First-principles data

With DFT (r2SCAN), we obtain for nitrogen interstitial near the heterointerface of an amorphous HfO2 film on amorphous In3GaZn2O8 (0.6 Å into the amorphous In3GaZn2O8 from interface 2, bonded to 2 O at charge +3, bonded to 2 Hf + 1 In + 1 O at charge -1) (remark: one site in one model; the glass itself may hold the carrier; includes a wider rearrangement of the stack; not converged with the cell's size; the same calculation in HSE06 missed its lab check) a transition level above valence band of amorphous In3GaZn2O8 (+3/+2) of 0.61 eV, a transition level above valence band of amorphous In3GaZn2O8 (+2/+1) of 1.07 eV and a transition level above valence band of amorphous In3GaZn2O8 (+1/0) of 0.95 eV.
With hybrid DFT (HSE06), we obtain for substitutional carbon (C_O) with additional hydrogen near the a-Al2O3/a-In3GaZn2O8 heterointerface (0.3 Å into the amorphous Al2O3 from interface 1) (remark: one site in one model; one charge is only metastable; includes a wider rearrangement of the stack; its depth differs with its charge; this method missed its lab check) a transition level above valence band of amorphous In3GaZn2O8 (+3/+2) of 4.18 eV and a transition level above valence band of amorphous In3GaZn2O8 (+1/0) of 3.48 eV.